Computed values

Sn7C (space group Pm, #6) ([001]–[010] shear strain: +1.8%) was studied in r2SCAN, where its density of states N(E) averaged over approximately EF ± 0.2 eV equals 0.196 states/eV per atom, its E_strain equals 0.725 meV per atom and its σ_shear equals 0.431 GPa. YTiMoIr2 (space group I-4m2, #119) was studied in r²SCAN+D3(BJ)-ATM, where its density of states N(E) averaged over approximately EF ± 0.2 eV equals 0.637 states/eV per atom. Within HSE06, TiPt5P (space group P4/mmm) is found to have a density of states N(E) averaged over approximately EF ± 0.2 eV of 0.403 states/eV per atom. Ti2Ru2CN (space group Imm2) was studied in optB88-vdW, where its density of states N(E) averaged over approximately EF ± 0.2 eV equals 0.611 states/eV per atom.